Calculated properties

underdense amorphous InGaZnO4 of density 5.53 g/cm³, Ga atom (bonded to 4 O at 1.82 to 1.85 Å), defect-free, quenched sample 3 by r2SCAN with semicore states (remark: such values missed their lab check; a learned potential made the glass) -> ⁷¹Ga quadrupolar coupling constant C_Q 12.4 MHz